At the WC level, TaSiC2 (P63mc) shows a density of states within about 0.4 eV of the Fermi energy of 0.338 states/eV per atom.
At the PBE+U level, HfMoV2O8 (C222) (m/n superlattice, m = 1, n = 1) shows a density of states within about 0.4 eV of the Fermi energy of 0.147 states/eV per atom, a degree of spin polarisation around E_F of 69.67 % and a largest on-site spin moment of 1.759 μB.